Computed values

RPBE gives the Al adatom on the Al-terminated D0_22 Al3Ti(103) surface (lowest-energy termination, no surface reconstruction) (remark: not checked against measurements; uses lower magnetic states in which it wasn't relaxed; this ideal face wouldn't be stable in equilibrium) an E_form^eff (T = 300 °C, vs. bulk crystal at exact stoichiometry) of -0.14 eV.

transition-state theory on optB88-vdW//r²SCAN+rVV10 gives tetrakis(dimethylamido)hafnium adsorbed on a full inhibitor layer of butanethiol (bound by BuSH → C4H9S* + ½ H2; 5.6 per nm²) on clean TiN(100) (lateral cell area: 1.78 nm²) (remark: not checked against measurements; its electronic state is in doubt; the reference layer relaxed to a lower form; with estimated vibrations) a log10 of the molecular desorption rate constant in s⁻¹ at 150 °C of 11.6.

TASK on r²SCAN+rVV10 geometries gives a short-circuited Mo(110)/Hf0.5Zr0.5O2(001)/Mo(110) capacitor with a polar Pca2_1 film (8-cation-plane ordered alloy film, Mo (bcc) strained to match, abrupt contacts, up-polarized single-domain state, P vs. cubic fluorite, top contact with 1/2 added N per terminal cation) (remark: the same calculation in HSE06 missed its lab check) a Φn (P pointing away from the interface) of 1.96 eV, an electron barrier Φe at the interface with positive bound polarization charge of 1.90 eV, a Φp (P pointing away from the interface) of 3.39 eV and a hole Schottky barrier height with polarization pointing toward the interface of 3.45 eV.

LC-ωPBE-D3(BJ)/SMD//B3LYP-D4 predicts that the aqueous cleavage of the Si-O bond of Si(OH)2(O⁻)-OSiH3 (a cluster model of SiO2 in an alkali) by OH⁻ (extra explicit waters: 3, etchant: 1 M, mechanism: associative) (remark: this method missed its lab check; continuum solvation is poor at so high a charge) has a free energy of the pre-reaction complex with respect to the isolated reactants at 25 °C of 3.9 kJ/mol, a relative Gibbs energy of TS1 (Si-O formation, 25 °C, separated reactants taken as zero) of 61.0 kJ/mol, a Gibbs free energy of the intermediate (adduct) relative to the separated reactants at 25 °C of 42.7 kJ/mol, a G_rel(TS2) at 25 °C (Si–O bond rupture, isolated reactants = 0) of 45.0 kJ/mol and a Gibbs energy ΔG of the post-reactive complex relative to the reactants at infinite separation (25 °C) of -2.1 kJ/mol.